Computed values

formula, symmetry, system, functional, result
Fe₅GeNi₆, -, "film, in (001) orientation,, about 10 Å thick (on the ordered crystal's own axes)", LDA, average DOS within approximately ±0.2 eV of the Fermi level 0.932 states/eV per atom; degree of spin polarisation around E_F -51.72 %; maximum site-projected spin moment 2.914 μ_B
NbV₂, "P6₃/mmc, No. 194", "(101̄0) surface plane, 8.7 Å film", r²SCAN+SOC, average DOS within approximately ±0.2 eV of the Fermi level 1.129 states/eV per atom
Ba₂S₃Y, "P3̄m1, No. 164", -, HISS, average DOS within approximately ±0.2 eV of the Fermi level 0.272 states/eV per atom
PtRuScSn, "I4̄m2, No. 119", "(100) surface plane, 6.4 Å film", r²SCAN, average DOS within approximately ±0.2 eV of the Fermi level 0.698 states/eV per atom
La₃RhSe₂, "I4/mmm, No. 139", "(001) surface plane, 8.9 Å film", r²SCAN, average DOS within approximately ±0.2 eV of the Fermi level 0.651 states/eV per atom
VGe₂ (vanadium digermanide), "P6₂22, No. 180", -, LDA, average DOS within approximately ±0.2 eV of the Fermi level 0.644 states/eV per atom
Mn2CoZn, -, "(110) film, about 8 Å thick, with Hg for the outermost Zn", HSE12s, average DOS within approximately ±0.2 eV of the Fermi level 0.320 states/eV per atom; degree of spin polarisation around E_F -5.08 %; maximum site-projected spin moment 4.299 μ_B
CaNb₂O₆Sr, "I4̄2m, No. 121", -, HSE12s, average DOS within approximately ±0.2 eV of the Fermi level 0.255 states/eV per atom